Computed values

ScTlZr4 (Cmmm, No. 65) by hybrid DFT (HSE06) => B0 83 GPa
B20 GeRu, -1% uniaxial strain parallel to [110] by DFT (r2SCAN) => average volume per atom 14.2 A^3/atom
GaBNAs (P-6m2) by HSE06+D3 => calculated minimum direct band gap 0.696 eV
As3Be2PSn2 (C2, No. 5) by PET-OMAD-S (machine-learned potential) => lowest optical-branch frequency at the BZ center (negative for an imaginary mode) 81.46 1/cm
AlAs3Ga3Sb (Amm2, No. 38) by PET-MAD-S 1.6 (machine-learned potential) => average volume per atom 24.3 A^3/atom
CMo2N3Zr2 (Cmmm, No. 65), using the Zr2Nb2CN3 cell parameters by DFT-PBEsol => density of states N(E) averaged over approximately EF ± 0.2 eV 0.523 states/eV per atom
rhombohedral AlLaO3, +1.6% uniaxial strain parallel to [0001] by DFT-PBEsol => E(ε) − E(0) 3.080 meV/atom, uniaxial tensile stress (negative in compression) 5.666 GPa
AlGaRu2 (P4/mmm, No. 123) by DFT (LDA) => average volume per atom 13.0 A^3/atom
KSbTe2 (R-3m, No. 166) by PET-OMAD-S+D3(BJ) (machine-learned potential) (remark: without LO-TO splitting) => highest phonon wavenumber at q = 0 (without LO–TO splitting) 162 1/cm
AlBaGaTe4 (P-42m, No. 111) by HISS => Voigt–Reuss–Hill shear modulus 14.39 GPa, VRH-averaged elastic modulus E 35.99 GPa, ω_max(Γ) of the simulation cell 345.4 1/cm, ΔE_mix vs. P4/nbm BaAl2Te4 and P4/nbm BaGa2Te4 0.970 meV/atom, νH 0.251, longitudinal wave velocity of the polycrystalline aggregate 2.945 km/s
BaAl2Se4 (Cccm) by DFT (r2SCAN) => average volume per atom 29.3 A^3/atom
GaHfNbTi (P4mm, No. 99) by MACE-MPA-0 (machine-learned potential) => elastic stiffness constant C44 67.97 GPa, νH 0.336, longitudinal wave velocity of the polycrystalline aggregate 4.642 km/s, polycrystalline shear wave velocity 2.307 km/s, θD^el 292.9 K
Al4GaP5 (R3m, No. 160) by PET-OMAD-S+D3(BJ) (machine-learned potential) => average volume per atom 19.9 A^3/atom
MgPd5 (Cmmm, No. 65) by DFT-PBEsol (remark: without LO-TO splitting) => highest phonon wavenumber at q = 0 (without LO–TO splitting) 272 1/cm
L21 GaNbNi2 by DFT-PBEsol => density of states N(E) averaged over approximately EF ± 0.2 eV 0.608 states/eV per atom, avg. Fermi velocity vF 3.217 10⁵ m/s
Zr3Zn (Pm-3m) by PET-OMat-S (machine-learned potential) => lowest optical-branch frequency at the BZ center (negative for an imaginary mode) 144.0 1/cm